Calculated properties

r2SCAN+rVV10//rev-vdW-DF2 predicts that the reaction Si2H6* → 2 SiH3* on Ni/Si-terminated NiSi(111) precovered with 1.9 Me-amd per nm² (1.54 nm² cell, Me-amd: N,N'-dimethylacetamidinate) (remark: the same calculation in rev-vdW-DF2 missed its lab check on clean surfaces' barriers; an adsorbed state may be short-lived; the search may have missed a lower arrangement of the layer; the barrier may be far too high, as the top wasn't joined to the reactant; getting through the layer probably has a higher barrier; no saddle, as the path falls straight to the products) has a maximum energy along the proposed reaction path, relative to the adsorbed reactant of 0.33 eV.